Simulation summary

| Crystal | System | Method | Remark | dE_m/dε for in-plane biaxial strain, (001) plane (ε > 0 in tension) [meV/%] | Minimum strain derivative of the migration barrier over orientations, uniaxial stress along [100] (tensile strain positive) [meV/%] | Largest (most positive) strain coefficient of the migration energy among orientations, under uniaxial tension along [100] [meV/%] |
|---|---|---|---|---|---|---|
| rhombohedral lanthanum aluminate | migration of the manganese interstitial, path: the lowest for long-range travel along one line, charge 0 | HSE | rough, as the host's stress is far from linear; a rival form or path lies close; the supercell may bias an open shell's anisotropy; not checked against measurements | -229 | -240 | 44 |